Simulation summary

crystal, space group, system, theory, result
MgCdZn2Se4 (magnesium cadmium zinc selenide), Pmm2, -, r2SCAN, calculated energy band gap 1.82 eV
HfMoB4 (hafnium molybdenum boride), P6/mmm, -, r2SCAN, enthalpy of formation -0.66 eV atom⁻¹
Ag4Zn2InGa, Cmmm, -0.75% uniaxial strain along [001], PET-MAD-S 1.6 (machine-learned potential), lowest zone-center optical phonon frequency (negative if imaginary) 39.77 cm^-1
TaWTiC3, R3, -, PET-OMAD-S (machine-learned potential), enthalpy of formation -0.24 eV atom⁻¹
B2 C8 Hg1 N8, P-3m1, under biaxial strain of -3% in the (0001) plane, HSE06+D3, strain along the (0001) plane normal 2.704 %
PtSeTe, P-3m1, -, r2SCAN, N(E) within ~0.2 eV of EF 0.358 states/eV per atom
Ga1 O3 Si1, P-31m, -, LDA, calculated energy band gap 3.80 eV
NiBiTe (nickel bismuth telluride), P3m1, -, r2SCAN+rVV10, N(E) within ~0.4 eV of EF 0.417 states/eV per atom; frequency of the highest optical mode at Γ in the computed cell 222.9 cm^-1